With PBEsol, we obtain for the vacancy-mediated jump of one Pt solute atom into an adjacent vacant Rh site in Rh [No. 225] (migration path of 2.69 Å, initial-to-final site vector (0, 0.5, 0.5) in crystal coordinates) (remark: not checked against measurements) an energy barrier E$_{b}$ of 1.83 eV. With RPBE, we obtain for the vacancy-mediated jump of one Sb solute atom into an adjacent vacant Nb site in Nb [No. 229] (migration path of 2.86 Å, initial-to-final site vector (0.5, 0.5, 0.5) in crystal coordinates) (remark: not checked against measurements) an energy barrier E$_{b}$ of 0.68 eV. With PBEsol, we obtain for the vacancy-mediated jump of one Re solute atom into an adjacent vacant Ru site in Ru [No. 194] (migration path of 2.7 Å, initial-to-final site vector (1, 1, 0) in crystal coordinates) (remark: not checked against measurements) an energy barrier E$_{b}$ of 2.59 eV. With r2SCAN, we obtain for the jump of one solute Pd atom into a neighboring Mo vacancy in Mo [Im-3m] (2.73 Å jump with fractional vector 0.5, 0.5, 0.5) (remark: not checked against measurements) an energy barrier E$_{b}$ of 0.83 eV. Calculations on the vacancy-mediated jump of one Si solute atom into an adjacent vacant Ir site in Ir [No. 225] (migration path of 2.72 Å, initial-to-final site vector (0, 0.5, 0.5) in crystal coordinates) with RPBE (remark: not checked against measurements) yield an energy barrier E$_{b}$ of 0.16 eV. With RPBE, we obtain for the jump of one solute Fe atom into a neighboring Ag vacancy in Ag [Fm-3m] (2.9 Å jump with fractional vector 0, 0.5, 0.5) (remark: not checked against measurements) an energy barrier E$_{b}$ of 0.56 eV. With RPBE, we obtain for the jump of one solute Ru atom into a neighboring Ta vacancy in Ta [Im-3m] (2.86 Å jump with fractional vector 0.5, 0.5, 0.5) (remark: not checked against measurements) an energy barrier E$_{b}$ of 1.25 eV.